DFT results

Within PET-OMat-S (machine-learned potential), LiAu₄Sn (#216) is found to have an average volume per atom of 20.3 Å^3/atom.
Within EAM (force field), CoCu5 (P4/mmm) is found to have an average volume per atom of 11.7 Å^3/atom.
Pt₃Al (#140) was studied in DFT (PBEsol), where its average volume per atom equals 14.5 Å^3/atom.
Within DFT (PBEsol), Rb₂Hg₃Sn₂S₈ (#2) is found to have an average volume per atom of 28.0 Å^3/atom.
Pt₂Ag₃ (#139) was studied in OFR2, where its average volume per atom equals 16.0 Å^3/atom.
Within HSE06+D3, LiTlO (#12) is found to have an average volume per atom of 16.2 Å^3/atom.
Within r2SCAN meta-GGA, BiSbSe₃ (#11) is found to have an average volume per atom of 30.7 Å^3/atom.
In₃Ga₃PSb₅ (#25) was studied in PET-MAD-S 1.6 (machine-learned potential), where its average volume per atom equals 24.7 Å^3/atom.